First-principles data

Calculations on a regular Ge-Ge bond near the interface of GeO2 on Ge(001) (model 2) (0.0 Å into the Ge from interface 1) with TASK (remark: one site in one model; shallow levels aren't counted) yield a stable charge across the gap of Ge of 0.00 e.